First-principles data

crystal	symmetry	system	functional	result
Cs2CoRhS4	Imm2	-	AM05	density of states within about 0.4 eV of the Fermi level 0.715 states/eV per atom; spin polarisation near the Fermi level -21.19 %; largest spin moment on one atom 1.072 μB
ordered Mg0.25Cd0.75B2	P6/mmm, #191	-	r2SCAN+D4	density of states within about 0.4 eV of the Fermi level 0.203 states/eV per atom
Cu2Eu3Mg2P4	P-3m1, #164	in the unit cell of Ba3Mg2Cu2P4	PBEsol	density of states within about 0.4 eV of the Fermi level 2.030 states/eV per atom; spin polarisation near the Fermi level 97.13 %; largest spin moment on one atom 6.874 μB
GeIr3	I4/mcm, #140	-	PBEsol	density of states within about 0.4 eV of the Fermi level 0.622 states/eV per atom; shear modulus (Hill average) 124.5 GPa; Young's modulus (Hill average) 329.7 GPa; elastic constant C11 490.3 GPa; elastic constant C12 210.3 GPa; elastic constant C13 227.1 GPa
Ag4Zr	I4/m, #87	-	HSE06	density of states within about 0.4 eV of the Fermi level 0.357 states/eV per atom
Au4Bi3In2Sb2Sn	I-42m, #121	-	LDA	density of states within about 0.4 eV of the Fermi level 0.439 states/eV per atom
CuS	P63mc	+2.4% biaxial strain in the (0001) plane	r2SCAN	density of states within about 0.4 eV of the Fermi level 0.803 states/eV per atom; energy relative to the unstrained cell 7.751 meV/atom; mean in-plane stress, positive in tension 2.910 GPa
Nb5W	C2/m, #12	-	optB88-vdW	density of states within about 0.4 eV of the Fermi level 1.228 states/eV per atom